Computed values

Crystal & Case & Method & Remark & Shortest bond from adsorbate O to surface Ga [Å] & Shortest bond from adsorbate O to surface As [Å] & Largest Δr(O–O) upon adsorption [Å] \\
\hline
O3 adsorbed on GaAs(100)-(2×2), ending in As dimers with one H each & coverage 0.78 per nm², intact & r²SCAN+rVV10 & at best metastable, as a reacted form is lower in r2SCAN+rVV10; a bond of the surface opens & 2.07 & 1.88 & 0.213 \\